Computed values

According to r2SCAN-D4//ωB97X-D3(BJ), the gas-phase dissociative electron attachment e⁻ + OF2 → OF + F⁻ (remark: not checked against measurements) has a 0 K thermochemical threshold energy of -1.59 eV.

According to HSE06-D3(BJ)//r2SCAN+rVV10, the etch step (*N)2(*NH)Si(OCH3) + HF(g) → (*N)2(*NH)SiF + CH3OH(g) (HF replacing OCH3) on β-Si3N4(0001) with 6.0 NH2 and 6.0 NH per nm² (1.50 nm² cell) has a calculated gap between the highest occupied and lowest unoccupied levels of the thin slab before reaction, including surface states of 4.23 eV, an E_HOMO (slab, before reaction, vs. vacuum) of -4.88 eV, a pre-reaction lowest unoccupied energy level of the slab with respect to vacuum of -0.65 eV, a calculated E_gap (thin slab, incl. surface states, TS) of 4.08 eV, a calculated electronic band gap of the thin slab model at the end of the step, including surface states, with any evolved gas removed of 4.30 eV and a highest occupied orbital energy ε_HOMO of the slab relative to E_vac (post-step, any volatile product removed) of -5.04 eV.